Calculated properties

With HSE06 hybrid DFT, we obtain for a Ca_Al-H_i pair in alpha-Al2O3 [R-3c] (charge -1, spin 1/2, about C1 symmetry, nucleus: Al with 6 O at 1.84 to 1.98 Å and 1 H at 1.91 Å, 1.91 Å from the atom with the most spin) (remark: this charge is never the stable one) a ²⁷Al CQ of -3.54 MHz, an EFG asymmetry parameter η of 0.51, a N↑ − N↓ in the atom's Voronoi cell of 0.004 electrons, a s-orbital spin population in the atom's PAW sphere of -0.003 electrons and a d-orbital spin population in the atom's PAW sphere of 0.006 electrons. Calculations on the reaction Mo(N(CH3)2)4(NH)* + H* → Mo(N(CH3)2)3(NH)* + HN(CH3)2* on Mo/N-terminated β-Mo2N(001) with optB88-vdW//rev-vdW-DF2 (remark: the same calculation in rev-vdW-DF2 missed its lab check) yield an E_act vs. separately adsorbed reactants of 1.28 eV. With RPBE//r²SCAN+rVV10, we obtain for the reaction O-WF5* + H2 → O-WHF4* + HF (co-reactant's ligand exchange; following O-H* + WF6 → O-WF5* + HF; the grafted W is bonded to one O of the surface) on low-cristobalite SiO2(101) with 4.9 single silanol groups per square nanometre (cell cross-section 1.63 nm² parallel to the surface) (remark: not checked against measurements) an adsorption energy of the reactant before it reacts (negative values mean binding) of 0.07 eV, a ΔE_rxn from the separated reactants to the separated products of 1.90 eV, a pre-desorption reaction energy, from separated reactants to adsorbed products of 1.67 eV and a desorption energy of the volatile product of 0.23 eV. With rev-vdW-DF2, we obtain for NH3* dissociation to NH2* and H* on the Ru(10-15) surface with 1.8 preadsorbed EtCp ligands per nm² (1.69 nm² of surface per periodic cell) (remark: this method missed its lab check on clean surfaces' barriers) an Ea from the adsorbed reactant of 0.85 eV and a transition-state energy relative to the separately adsorbed products of 1.69 eV.